Simulation summary

## Nb4Al(115) surface (Fmmm)
DFT-r2SCAN results
surface formation energy: 2.12 J m-2

## CoNi7Si8(010) surface (P-1), no spin
DFT-r2SCAN results
surface formation energy: 2.01 J m-2

## TaGaAs(112) surface (I4/mmm)
DFT-r2SCAN results
surface formation energy: 1.43 J m-2

## Tb3Pd3Ga8(100) surface (Imm2)
DFT-r2SCAN results
surface formation energy: 1.13 J m-2

## Pb5ZrTi4O15 (Cmm2), (130) surface
DFT-r2SCAN results
surface formation energy: 0.92 J m-2

## Ba3GeO(10-14) surface (R-3)
DFT-r2SCAN results
surface formation energy: 0.25 J m-2

## Li3TlTiSe4 (Pnma), (001) surface
r2SCAN+rVV10 results
surface formation energy: 0.36 J m-2

## Sr9Lu3ScGa2O18(11-21) surface (P-3c1)
DFT-r2SCAN results
remark: may be polar
surface formation energy: 1.29 J m-2